{"formula": "bare (100)-oriented copper surface", "case": "ordered monolayer of the alkyne C14H26 (R-C≡CH → RCC* + ½ H2, R = dodecyl), molecular coverage 4.51 nm⁻², 2 per periodic cell", "xc": "optB88-vdW on rev-vdW-DF2 geometries", "remark": "this kind of calculation missed its lab check; such changes were mostly too negative; noisy by about 0.05 eV", "work function shift ΔΦ on coating [eV]": -1.71}
{"formula": "clean monoclinic HfO2(-111)", "case": "ordered monolayer of the alcohol C18H38O (R-OH → RO* + H*, R = octadecyl, H* on a surface anion), molecular coverage 4.58 nm⁻², 2 per periodic cell", "xc": "BEEF-vdW on rev-vdW-DF2 geometries", "remark": "this kind of calculation missed its lab check; such changes were mostly too negative; protons moved, so the layer isn't quite the equation's product", "vacuum level shift ΔE_vac on coating, excluding band bending [eV]": -1.75}